Crystal & Space group & System & Theory & Remark & Result \\
\hline
SrSnO3 (strontium stannate) & R-3, #148 & - & PBEsol & - & formation energy -2.31 eV/atom \\
SnCuNi2 & I4/mmm, #139 & +2% biaxial strain in (001), no Poisson relaxation & r2SCAN+rVV10 & - & density of states within about 0.2 eV of the Fermi level 0.576 states/eV per atom; mean Fermi velocity 5.180 10⁵ m/s; energy relative to the unstrained cell 11.03 meV/atom; mean in-plane stress, positive in tension 6.379 GPa \\
GaAuS2 & P42/m, #84 & - & PBEsol+D3(BJ) & doubtful: it relaxed to a cell whose proportions differ from the given one's by over 8% & mean electron effective mass 0.73 m_e \\
Hg3ZnTe4 & Amm2, #38 & - & r2SCAN & - & lowest optical phonon at the zone centre (negative if imaginary) 13.87 cm⁻¹ \\